Calculated properties

OFR2 gives Mg3Hf3Zr [P6_3/m, No. 176] a density of states within about 0.4 eV of the Fermi energy of 0.863 states/eV per atom.